Calculated properties

Calculations on CoNi3Cu4 [Fmm2] with EAM (force field) yield an arithmetic mean of the Voigt and Reuss shear moduli of 63.98 GPa, a Young's modulus E in the Hill approximation of 165.1 GPa, a Γ-point frequency of the computational cell's topmost phonon branch of 298.2 cm-1, a ΔH_mix relative to NiCu (Pmma) and CoCu (Pmma) of 0.424 meV atom⁻¹, a ν_H of 0.290 and a longitudinal wave velocity of the polycrystalline aggregate of 4.955 km s⁻¹.

With HSE06 hybrid DFT, we obtain for the (100) facet of FeNi₅Ga₂ [I4/mmm] (9.2 Å film) (remark: doubtful) a WF of 4.44 eV.

Calculations on the (101) facet of W₃RuIr₂ [P4/mmm] (8.0 Å film) with HSE06 hybrid DFT yield a WF of 4.63 eV.

With r2SCAN meta-GGA, we obtain for the (010) facet of NbCoP [Pnma] (5.4 Å film) an electronic density of states near the Fermi level (within about 0.2 eV) of 0.909 states/eV per atom.

With optB88-vdW, we obtain for substitutional Pt on the Ta site in Ta₂Si (ditantalum silicide) [I4/mcm] (1 in 16) (remark: doubtful: it includes the strain energy of another functional's geometry) a substitution energy E_sub of 0.35 eV.

Calculations on the (100) facet of InGaTe₃ [C2] (19.1 Å film) with MS1 (remark: doubtful: the cell's symmetry or starting geometry may have kept it from a lower structure) yield an EA of 4.54 eV.

With TM, we obtain for CuAgCdGeTe₄ [C2] (remark: doubtful: it includes the strain energy of another functional's geometry) a ΔH_mix relative to Cu₂CdGeTe₄ (I4̄2m) and Ag₂CdGeTe₄ (I4̄2m) of -1.499 meV atom⁻¹.

Calculations on a neutral S vacancy (5-fold site) in KThCuS3 [Cmcm] (36-atom cell) with r2SCAN meta-GGA yield a maximum host-atom displacement of 0.522 angstrom.